Calculated properties

Calculations on a zirconium substitutional on germanium in alpha-germanium selenide (atoms exchanged with reservoirs of the pure elements) with hybrid DFT (HSE06) (remark: a hybrid suits this metal reservoir poorly; not checked against measurements) yield an E_form (EF at midgap) of -1.55 eV, a lowest-formation-energy charge state at midgap of 1 e, a ΔEf(q = +2) with the Fermi energy at the VBM of -2.82 eV, a ΔEf(q = +1) with the Fermi energy at the VBM of -2.24 eV and a ΔEf(q = 0) with the Fermi energy at the VBM of -0.99 eV. Calculations on N on O's site in monoclinic HfO2 [P21/c] (threefold O site, charge -1, no free-carrier scattering, averaged over directions) with HSE06 (partly with r2SCAN force constants) + T-matrix and Boltzmann transport (remark: the same calculation in r2SCAN missed its lab check on dopants that give free carriers; the defect's scattering is probably a little low; the host's anharmonic force constants fit less well than usual) yield a defect concentration giving ΔκL/κL,0 = −10% at 300 K of 4.2e+20 cm^-3. With HSE06 on r2SCAN geometries, we obtain for an O atom (bonded to 3 Ga; 2.72 Å from the defect) at an O vacancy holding one H (charge +1; as H on metal; the missing O was bonded to 2 Ga and 2 Zn; nearest metals Ga at 1.8 Å, Zn at 2.1 Å, Ga at 2.4 Å, Zn at 2.6 Å and Ga at 3.4 Å) in a-Ga-Zn-O (cation ratio Ga:Zn = 2:1) (remark: such values missed their lab check; a learned potential made the glass) a nuclear quadrupole coupling constant C_Q of ¹⁷O of 5.91 MHz. Calculations on a selenium substitutional on nitrogen in β-silicon nitride [P63/m, #176] (N site with Si coordination number 3 and average bond distance 1.73 Å, supercell moment 1 μB for charge +2, 0 μB for charge +1, metastable atomic arrangement for charge +1) with HISS (remark: such values missed their lab check) yield a vertical PL energy, conduction band electron captured by the defect at q = +2 of 5.06 eV and a vertical excitation energy from the VBM to the defect level, initial charge state +2 of 1.57 eV. With DFT (r2SCAN), we obtain for Al-site Mn at the [1-10] symmetric tilt Σ3 (111) grain boundary in CsCl-type IrAl (solute coverage of one atom per 0.62 nm²) (remark: not checked against measurements; the fracture surfaces are metastable) a change in Griffith work of interfacial separation per solute atom (Rice-Wang, negative if embrittling), solute at the energetically preferred site on either fracture surface of 0.28 eV, an areal change in separation energy caused by the solute, for the most favorable site on either fracture surface of 0.07 J/m² and a surface segregation energy from a substitutional site in bulk IrAl, solute at its most stable site on either fracture surface (negative if bound) of 0.21 eV. Calculations on RuCl(CO)2 adsorbed on the (100) facet of RuAl with Al as the terminating layer with rev-vdW-DF2 yield a sum of net atomic Bader charges over the adsorbate of -2.39 e, an adsorption-induced work function change at a coverage of one adsorbate per 1.07 nm² of 1.66 eV and a largest harmonic frequency of the adsorbed species of 1891 1/cm. Calculations on Mo(NH2)(CO)2* dissociation to Mo(NH2)(CO)* + CO* on β-Mo2N(001) (Mo/N termination) with RPBE//rev-vdW-DF2 (remark: the surface itself rearranges) yield a forward activation barrier from the adsorbed reactant of 1.33 eV. Calculations on a free-standing 0.39 nm thick (100) film of Pt [Fm-3m] (2 atomic layers) with DFT (PBEsol) (remark: this method missed its lab check on elements' work functions) yield a workfunction ϕ of 5.84 eV.